With r2SCAN, we obtain for Rh at the Σ19 (116) symmetric tilt grain boundary about [1-10] in bcc Mo (1 solute atom per 0.61 nm²) (remark: not checked against measurements) a free surface segregation energy E_seg (bulk Mo substitutional reference, as-cleaved solute site, exothermic negative) of -1.56 eV.